DFT results

Within HISS, a Sc$_{5}$PtNi$_{4}$(110) slab [P4/mmm, no. 123] (8.9 Å thick film) (remark: doubtful: it includes the strain energy of another functional's geometry) is found to have a surface energy of 1.35 J/m2. Within DFT-PBEsol, a Pt substitutional on Ag (PtAg) in La$_{6}$AuAg [C2/m, no. 12] (1 out of 4) is found to have a density of states within about 0.4 eV of the Fermi level of 1.183 states/eV per atom. Within DFT-HSE06, a SrIr$_{2}$Ge$_{2}$(100) slab [I4/mmm, no. 139] (6.3 Å thick film) (remark: doubtful) is found to have a density of states within about 0.2 eV of the Fermi level of 0.384 states/eV per atom. Within DFT-r2SCAN, the (001) surface of BeP2 [C2/c] (3.7 Å film) (remark: doubtful) is found to have a work function of 4.16 eV. a Zr$_{2}$N$_{2}$O(001) slab [C2/m, no. 12] (12.2 Å thick film) was studied in DFT-r2SCAN, where its electron affinity equals 3.23 eV. Ba$_{2}$Pd$_{6}$AuB [R$\bar{3}$m, no. 166] was studied in DFT-HSE06, where its density of states within about 0.4 eV of the Fermi level equals 0.196 states/eV per atom. Within DFT-PBEsol, Ni$_{2}$AuIn [I$\bar{4}$m2, no. 119] is found to have a density of states within about 0.2 eV of the Fermi level of 0.591 states/eV per atom, a mean Fermi velocity of 4.678 10⁵ m/s, a shear modulus (Hill average) of 41.12 GPa, a Young's modulus (Hill average) of 114.1 GPa, an elastic constant C11 of 192.9 GPa and an elastic constant C12 of 165.9 GPa. a CaTiSb$_{2}$(11$\bar{2}$0) slab [R3m, no. 160] (8.1 Å thick film) was studied in DFT-r2SCAN, where its density of states within about 0.2 eV of the Fermi level equals 0.459 states/eV per atom.